Computed values

* La2NiZnC (P4/mmm): LDA D(E) averaged from about 0.2 eV below to about 0.2 eV above E_F 0.815 states/eV per atom
* CuSi2 (P4/mmm): OFR2 D(E) averaged from about 0.2 eV below to about 0.2 eV above E_F 0.314 states/eV per atom, mean Fermi velocity ⟨v_F⟩ 11.74 10⁵ m/s
* Ta2AuAl (P4/mmm): r²SCAN D(E) averaged from about 0.2 eV below to about 0.2 eV above E_F 0.505 states/eV per atom, mean Fermi velocity ⟨v_F⟩ 4.239 10⁵ m/s, direction-averaged Drude plasma frequency 4.657 eV, ω_p (basal plane) 5.483 eV, ħω_p,c 2.218 eV, orientationally averaged ρλ figure of merit 12.80 10⁻¹⁶ Ω m²
* Mo5Cu (P4/mmm): r2SCAN+SOC D(E) averaged from about 0.2 eV below to about 0.2 eV above E_F 0.808 states/eV per atom
* 3C-metallic silver, biaxially strained by +1.5% in the (111) plane: LDA D(E) averaged from about 0.2 eV below to about 0.2 eV above E_F 0.273 states/eV per atom, mean Fermi velocity ⟨v_F⟩ 13.94 10⁵ m/s, direction-averaged Drude plasma frequency 9.001 eV, ω_p (basal plane) 8.968 eV, ħω_p,c 9.065 eV, orientationally averaged ρλ figure of merit 8.613 10⁻¹⁶ Ω m²; vs lab value: unstrained Ag (Fm-3m): plasma energy = 9 eV (approximate, Drude plasma energy), plasma energy = 9.2 eV (Drude plasma energy), plasma energy = 9.1 eV (Drude, interband term separate)
* MgIr2Sn2 (P-3m1), -0.75% biaxial strain in the (11-20) plane: LDA (VWN) D(E) averaged from about 0.2 eV below to about 0.2 eV above E_F 0.413 states/eV per atom
* Co4ZrTaSi4 (Cmmm): rev-vdW-DF2 D(E) averaged from about 0.2 eV below to about 0.2 eV above E_F 0.482 states/eV per atom
* IrNiCu (I4mm): MS0 D(E) averaged from about 0.2 eV below to about 0.2 eV above E_F 1.147 states/eV per atom, mean Fermi velocity ⟨v_F⟩ 3.017 10⁵ m/s
* TaFe2Ni (P4/mmm), at 2.5 GPa: WC D(E) averaged from about 0.2 eV below to about 0.2 eV above E_F 0.703 states/eV per atom, mean Fermi velocity ⟨v_F⟩ 3.316 10⁵ m/s, spin polarization near the Fermi level -59.72 %, max. atomic spin moment m_s 1.486 μB
* NiRhF6 (R-3): PBEsol D(E) averaged from about 0.2 eV below to about 0.2 eV above E_F 0.768 states/eV per atom, spin polarization near the Fermi level -59.32 %, max. atomic spin moment m_s 1.744 μB
* ordered Ba0.5Sr0.5 (Fd-3m): WC D(E) averaged from about 0.2 eV below to about 0.2 eV above E_F 1.612 states/eV per atom, mean Fermi velocity ⟨v_F⟩ 2.171 10⁵ m/s
* SrNiGe (P4/nmm): r²SCAN D(E) averaged from about 0.2 eV below to about 0.2 eV above E_F 0.764 states/eV per atom, direction-averaged Drude plasma frequency 3.914 eV, ω_p (basal plane) 4.450 eV, orientationally averaged ρλ figure of merit 13.38 10⁻¹⁶ Ω m², in-plane ρλ product 10.40 10⁻¹⁶ Ω m², product of resistivity and electron mean free path along the c direction 31.44 10⁻¹⁶ Ω m²
* SrCu3Si2 (P6/mmm): HSE06 D(E) averaged from about 0.2 eV below to about 0.2 eV above E_F 0.337 states/eV per atom
* Hf2Ta2C3 (I4/mmm): LDA D(E) averaged from about 0.2 eV below to about 0.2 eV above E_F 0.564 states/eV per atom
* Mo2PtNi (Pmm2): HSE06 D(E) averaged from about 0.2 eV below to about 0.2 eV above E_F 0.529 states/eV per atom, mean Fermi velocity ⟨v_F⟩ 4.754 10⁵ m/s
* BaCuSn (P4/nmm): PBEsol D(E) averaged from about 0.2 eV below to about 0.2 eV above E_F 0.625 states/eV per atom, Hill-averaged shear modulus G_H 15.18 GPa, Hill-averaged Young's modulus 39.76 GPa, elastic stiffness coefficient c11 81.80 GPa, elastic stiffness coefficient c12 19.19 GPa, elastic stiffness coefficient c13 18.79 GPa